With r2SCAN on r2SCAN+rVV10 geometries, we obtain for a surface W atom (bonded to H, O and 10 W, and to S of the adsorbate; 1.1 Å below the adsorbate-free surface's top heavy atom) beside reacted EtSH (split into C2H5S (on W) and H (on W)) on O-covered W(110) (0.50 ML, threefold sites, 2×1) (areal coverage of 0.88 per square nanometer) (remark: other products may be lower) a ground-state partial charge on W from Bader analysis of 0.69 e and a Bader atomic charge q(W) in the core-hole final state, hole charge counted of 0.12 e.